First-principles data

compound; case; functional; remark; result
a-InGaZnO₄ model prepared by cooling at 3 K/ps; "H that isn't a hydroxyl's at interstitial H (charge 0; with a neutral H atom or a hole on O)"; r²SCAN; "a learned potential made the glass; such forms are almost never the stable ones; most sites ionize in HSE06"; "isotropic part of the hydrogen-1 hyperfine tensor averaged over 13 sites 899 MHz; lowest ¹H Fermi contact hyperfine coupling among 13 sites 674 MHz; ¹H isotropic hyperfine parameter (upper end of the range over 13 sites) 1157 MHz; SD (1σ) of ¹H a_iso over 13 sites 153 MHz; isotropic ¹H hyperfine coupling (mean over the 3 sites where it's bonded to 1 Ga and 1 Zn) 887 MHz; isotropic ¹H hyperfine coupling (mean over the 3 sites where it's bonded to 1 Zn) 984 MHz"
a-In–Ga–Zn–O with cation ratio In:Ga:Zn = 1:1:2; "H atom (neighbours Ga at 1.66 Å (which has 4 O), In at 2.17 Å (4 O); nearest O at 2.38 and 2.51 Å) at an O vacancy holding one H (charge 0; as H on metal; the missing O was bonded to 2 Ga and 1 Zn; nearest metals Ga at 1.9 Å, Zn at 2.5 Å, Ga at 2.7 Å, Zn at 3.1 Å and Zn at 3.2 Å)"; HSE06 on r2SCAN geometries; "not checked against measurements; a learned potential made the glass; this form is never the stable one in HSE06"; "¹H Fermi contact hyperfine coupling 13.2 MHz; principal value of A(¹H) with the smallest magnitude 11.2 MHz; principal value of A(¹H) with the second-largest magnitude 11.3 MHz; principal ¹H hyperfine coupling constant of greatest magnitude 17.0 MHz"
amorphous In-Ga-Zn oxide (In:Ga:Zn = 1:1:4); "H that isn't a hydroxyl's at an O vacancy holding one H (charge 0; with one electron trapped on metals)"; HSE06 on r2SCAN geometries; "not checked against measurements; a learned potential made the glass; such forms are almost never the stable ones; some sites may ionize in a larger cell"; "isotropic part of the hydrogen-1 hyperfine tensor averaged over 4 sites 52 MHz; lowest ¹H Fermi contact hyperfine coupling among 4 sites 5 MHz; ¹H isotropic hyperfine parameter (upper end of the range over 4 sites) 116 MHz; SD (1σ) of ¹H a_iso over 4 sites 51 MHz"
a-GaZnO (Ga:Zn = 5:1); "H that isn't a hydroxyl's at an O vacancy holding two H (charge +1; with a neutral H atom or a hole on O)"; r²SCAN; "not checked against measurements; a learned potential made the glass; such forms are almost never the stable ones"; "isotropic part of the hydrogen-1 hyperfine tensor averaged over 4 sites 540 MHz; lowest ¹H Fermi contact hyperfine coupling among 4 sites 6 MHz; ¹H isotropic hyperfine parameter (upper end of the range over 4 sites) 1272 MHz; SD (1σ) of ¹H a_iso over 4 sites 609 MHz"
amorphous In-Ga-Zn oxide (In:Ga:Zn = 1:2:1); "H atom (neighbours Zn at 1.86 Å (which has 3 O), In at 2.09 Å (5 O); nearest O at 2.67 and 2.71 Å; H at 0.930 Å) at an O vacancy holding two H (charge +1; as H2; the missing O was bonded to 2 In, 1 Ga and 1 Zn; nearest metals Zn at 2.3 Å, In at 2.3 Å, In at 2.5 Å, Ga at 2.5 Å and In at 3.3 Å)"; LAK on r2SCAN geometries; "not checked against measurements; a learned potential made the glass; this form is never the stable one in HSE06"; "¹H Fermi contact hyperfine coupling 227 MHz; principal value of A(¹H) with the smallest magnitude 213 MHz; principal value of A(¹H) with the second-largest magnitude 219 MHz; principal ¹H hyperfine coupling constant of greatest magnitude 249 MHz"
a-InZnO (In:Zn = 5:1); "H atom (neighbours Zn at 1.77 Å (which has 3 O), In at 1.95 Å (5 O); nearest O at 2.74 and 2.82 Å; H at 1.74 Å) at an O vacancy holding two H (charge +1; as two H on metals; the missing O was bonded to 4 In and 1 Zn; nearest metals Zn at 1.9 Å, In at 2.4 Å, In at 2.6 Å, In at 2.8 Å and In at 2.8 Å)"; LAK on r2SCAN geometries; "a learned potential made the glass; the structure isn't a minimum in HSE06; this form is never the stable one in HSE06"; "¹H Fermi contact hyperfine coupling 407 MHz; principal value of A(¹H) with the smallest magnitude 404 MHz; principal value of A(¹H) with the second-largest magnitude 406 MHz; principal ¹H hyperfine coupling constant of greatest magnitude 412 MHz"
amorphous In-Ga-Zn oxide (In:Ga:Zn = 1:3:2); "H atom (neighbours Ga at 1.55 Å (which has 3 O), Ga at 2.00 Å (4 O); nearest O at 2.24 and 2.72 Å) at an O vacancy holding one H (charge 0; as H on metal; the missing O was bonded to 3 Ga; nearest metals Ga at 1.9 Å, Ga at 1.9 Å, Ga at 2.5 Å, Ga at 3.3 Å and Ga at 3.3 Å)"; LAK on r2SCAN geometries; "not checked against measurements; a learned potential made the glass; this form is never the stable one in HSE06"; "¹H Fermi contact hyperfine coupling 5 MHz; principal value of A(¹H) with the smallest magnitude 3.4 MHz; principal value of A(¹H) with the second-largest magnitude 4.3 MHz; principal ¹H hyperfine coupling constant of greatest magnitude 7.4 MHz"
a-In–Ga–Zn–O with cation ratio In:Ga:Zn = 4:1:1; "H atom (neighbours In at 1.78 Å (which has 5 O); nearest O at 2.70 and 2.72 Å) at an O vacancy holding one H (charge 0; as H on metal; the missing O was bonded to 2 In, 1 Ga and 1 Zn; nearest metals Zn at 2.0 Å, In at 2.3 Å, In at 2.3 Å, Ga at 2.3 Å and Ga at 3.3 Å)"; r²SCAN; "not checked against measurements; a learned potential made the glass; it may ionize in a larger cell; this form is never the stable one in HSE06"; "¹H Fermi contact hyperfine coupling 27.2 MHz; principal value of A(¹H) with the smallest magnitude 26.4 MHz; principal value of A(¹H) with the second-largest magnitude 26.6 MHz; principal ¹H hyperfine coupling constant of greatest magnitude 28.6 MHz"